DFT results

ZnO-SnO<sub>2</sub>-Ga<sub>2</sub>O<sub>3</sub> glass (42 mol% SnO<sub>2</sub> and 10.5 mol% Ga<sub>2</sub>O<sub>3</sub>, balance ZnO); r2SCAN (remark: a learned potential made the glass); static dielectric constant 14.8
SiO<sub>2</sub>-SrO-TiO<sub>2</sub>-Al<sub>2</sub>O<sub>3</sub> glass (26.5 mol% SrO, 24.3 mol% TiO<sub>2</sub> and 10.5 mol% Al<sub>2</sub>O<sub>3</sub>, balance SiO<sub>2</sub>); r²SCAN+rVV10 (remark: a learned potential made the glass); density 3.307 g/cm³; Young's modulus 71.0 GPa; mean coordination of the cations 5.04; mean bond length 2.050 Å; formation energy -3.21 eV/atom
non-crystalline Ni<sub>14</sub>W<sub>28</sub>Zr<sub>58</sub>; r2SCAN (remark: a learned potential made the glass); density 9.659 g/cm³; mean coordination 12.5; mean bond length 3.035 Å; formation energy 0.0839 eV/atom
amorphous Ge40Sb22Te38; r²SCAN+rVV10 (remark: a learned potential made the glass); density 5.667 g/cm³; Young's modulus 32.3 GPa; mean coordination 3.08; mean bond length 2.706 Å; formation energy 0.0856 eV/atom
As<sub>19</sub>Ge<sub>31</sub>Te<sub>50</sub> glass; a learned potential; density 5.193 g/cm³; number density 31.10 atoms/nm³; mean coordination 2.895
Al<sub>2</sub>O<sub>3</sub>-HfO<sub>2</sub>-Ta<sub>2</sub>O<sub>5</sub> glass (45.8 mol% Al<sub>2</sub>O<sub>3</sub> and 6.9 mol% Ta<sub>2</sub>O<sub>5</sub>, balance HfO<sub>2</sub>); r2SCAN (remark: a learned potential made the glass); static dielectric constant 12.5
As<sub>33</sub>Sb<sub>16</sub>Se<sub>51</sub> glass; r2SCAN (remark: a learned potential made the glass); static dielectric constant 18.3
ZnO-TiO<sub>2</sub>-TeO<sub>2</sub> glass (22 mol% ZnO and 5 mol% TiO<sub>2</sub>, balance TeO<sub>2</sub>); r²SCAN+rVV10 (remark: a learned potential made the glass); density 5.469 g/cm³; Young's modulus 46.8 GPa; mean coordination of the cations 4.25; mean bond length 1.972 Å; formation energy -1.30 eV/atom
amorphous Sb24Ge23.5Se52.5; r²SCAN+D3 (remark: a learned potential made the glass); formation energy -0.141 eV/atom
amorphous Si72Al28 oxide; r2SCAN (remark: a learned potential made the glass); static dielectric constant 4.58
Sb<sub>12</sub>Se<sub>54</sub>Si<sub>19</sub>Te<sub>15</sub> glass; r²SCAN with HSE06's shift (remark: a learned potential made the glass; this method failed a lab check: Tauc gap, between like materials); calculated Tauc gap 1.60 eV
ZrO<sub>2</sub>-SiO<sub>2</sub>-Al<sub>2</sub>O<sub>3</sub>-TiO<sub>2</sub> glass (15.8 mol% SiO<sub>2</sub>, 9.5 mol% TiO<sub>2</sub> and 5.3 mol% Al<sub>2</sub>O<sub>3</sub>, balance ZrO<sub>2</sub>); r2SCAN (remark: a learned potential made the glass); static dielectric constant 17.5
Hf<sub>0.52</sub>La<sub>0.28</sub>Al<sub>0.2</sub>O<sub>x</sub>N<sub>y</sub> glass (N/(N+O) = 0.35); r2SCAN (remark: a learned potential made the glass); static dielectric constant 21.6
Ge<sub>36</sub>Se<sub>36</sub>Te<sub>28</sub> glass; r2SCAN (remark: a learned potential made the glass); static dielectric constant 15.9
Al<sub>2</sub>O<sub>3</sub>-SiO<sub>2</sub>-Lu<sub>2</sub>O<sub>3</sub> glass (33.3 mol% SiO<sub>2</sub> and 10 mol% Lu<sub>2</sub>O<sub>3</sub>, balance Al<sub>2</sub>O<sub>3</sub>); r²SCAN with HSE06's shift (remark: a learned potential made the glass); calculated Tauc gap 5.93 eV; refractive index at 633 nm 1.676
amorphous Sb20Ge14S66; r²SCAN+rVV10 (remark: a learned potential made the glass); density 3.322 g/cm³; Young's modulus 16.4 GPa; mean coordination 2.53; mean bond length 2.354 Å; formation energy -0.221 eV/atom
Al<sub>2</sub>O<sub>3</sub>-Y<sub>2</sub>O<sub>3</sub>-SiO<sub>2</sub> glass (23 mol% SiO<sub>2</sub> and 15 mol% Y<sub>2</sub>O<sub>3</sub>, balance Al<sub>2</sub>O<sub>3</sub>); a learned potential; density 3.297 g/cm³; number density 81.23 atoms/nm³; mean coordination of the cations 4.728
HfO<sub>2</sub>-ZrO<sub>2</sub>-Y<sub>2</sub>O<sub>3</sub> glass (33.9 mol% ZrO<sub>2</sub> and 9.3 mol% Y<sub>2</sub>O<sub>3</sub>, balance HfO<sub>2</sub>); r2SCAN (remark: a learned potential made the glass); static dielectric constant 21.7
amorphous Ge28Te60Se12; r²SCAN with HSE06's shift (remark: a learned potential made the glass; this method failed a lab check: Tauc gap, between like materials); calculated Tauc gap 0.673 eV
C<sub>0.76</sub>H<sub>0.13</sub>Si<sub>0.11</sub> glass (2.675 g/cm3); r²SCAN+rVV10 (remark: a learned potential made the glass); Young's modulus 325 GPa; mean coordination 3.55; mean bond length 1.616 Å; formation energy 0.445 eV/atom; pressure 9.5 GPa
Ta<sub>2</sub>O<sub>5</sub>-HfO<sub>2</sub> glass (38.9 mol% Ta<sub>2</sub>O<sub>5</sub>, balance HfO<sub>2</sub>); r²SCAN+rVV10 (remark: a learned potential made the glass); density 8.392 g/cm³; Young's modulus 119 GPa; mean coordination of the cations 6.03; mean bond length 2.034 Å; formation energy -3.31 eV/atom
As<sub>31</sub>Se<sub>38</sub>Te<sub>31</sub> glass; r²SCAN with HSE06's shift (remark: a learned potential made the glass); refractive index at 1550 nm 3.669
Al<sub>0.59</sub>Zr<sub>0.26</sub>Hf<sub>0.1</sub>Y<sub>0.05</sub>O<sub>x</sub>N<sub>y</sub> glass (N/(N+O) = 0.46); r²SCAN+rVV10 (remark: a learned potential made the glass); density 4.828 g/cm³; Young's modulus 162 GPa; mean coordination of the cations 4.95; mean bond length 2.015 Å; formation energy -2.47 eV/atom
In<sub>2</sub>O<sub>3</sub>-ZnO-SiO<sub>2</sub> glass (31.2 mol% ZnO and 27 mol% SiO<sub>2</sub>, balance In<sub>2</sub>O<sub>3</sub>); r2SCAN (remark: a learned potential made the glass); static dielectric constant 14.2
Zn<sub>0.67</sub>In<sub>0.24</sub>Sn<sub>0.09</sub>O<sub>1.21</sub> glass; r²SCAN+rVV10 (remark: a learned potential made the glass); density 6.047 g/cm³; Young's modulus 96.6 GPa; mean coordination of the cations 4.62; mean bond length 2.043 Å; formation energy -1.62 eV/atom
In<sub>0.56</sub>Zn<sub>0.35</sub>Sn<sub>0.09</sub>O<sub>1.37</sub> glass; r²SCAN with HSE06's shift (remark: a learned potential made the glass); refractive index at 633 nm 2.166
As<sub>9</sub>Sb<sub>59</sub>Se<sub>32</sub> glass; r²SCAN with HSE06's shift (remark: a learned potential made the glass; this method failed a lab check: Tauc gap, between like materials); calculated Tauc gap 0.502 eV
Si<sub>0.69</sub>Ca<sub>0.31</sub>O<sub>x</sub>N<sub>y</sub> glass (N/(N+O) = 0.58); r²SCAN+rVV10 (remark: a learned potential made the glass); density 2.905 g/cm³; Young's modulus 131 GPa; mean coordination of the cations 4.63; mean bond length 2.021 Å; formation energy -2.00 eV/atom
Ta<sub>2</sub>O<sub>5</sub>-Ga<sub>2</sub>O<sub>3</sub> glass (37 mol% Ga<sub>2</sub>O<sub>3</sub>, balance Ta<sub>2</sub>O<sub>5</sub>); r²SCAN with HSE06's shift (remark: a learned potential made the glass); calculated Tauc gap 4.77 eV; refractive index at 633 nm 1.985
ZnO-GeO<sub>2</sub>-In<sub>2</sub>O<sub>3</sub>-SnO<sub>2</sub> glass (26.2 mol% GeO<sub>2</sub>, 14.2 mol% SnO<sub>2</sub> and 9.3 mol% In<sub>2</sub>O<sub>3</sub>, balance ZnO); r2SCAN (remark: a learned potential made the glass); static dielectric constant 12.9
HfO<sub>2</sub>-Al<sub>2</sub>O<sub>3</sub>-ZrO<sub>2</sub> glass (15.6 mol% Al<sub>2</sub>O<sub>3</sub> and 13.9 mol% ZrO<sub>2</sub>, balance HfO<sub>2</sub>); r²SCAN+rVV10 (remark: a learned potential made the glass); density 7.756 g/cm³; Young's modulus 155 GPa; mean coordination of the cations 6.04; mean bond length 2.054 Å; formation energy -3.59 eV/atom
As<sub>25</sub>Ge<sub>30</sub>Se<sub>45</sub> glass; r²SCAN with HSE06's shift (remark: a learned potential made the glass; this method failed a lab check: Tauc gap, between like materials); calculated Tauc gap 1.28 eV